First-principles data

Compound	Space group	System	Functional	Remark	Electron effective mass m* [mₑ]
HfS3	P21/m	-1.5% uniaxial strain along [100]	TASK	-	0.63
tetragonal perovskite potassium niobate	-	-	HSE06 hybrid DFT	doubtful	0.43
C₆H₈Al₂O₄	P1̄	+2% axial strain along [001] at fixed cross-section	rVV10	-	0.83
CsAg₂AuS₂	C2/c	lattice fixed to that of RbAg₂AuS₂	DFT (PBEsol)	doubtful	0.42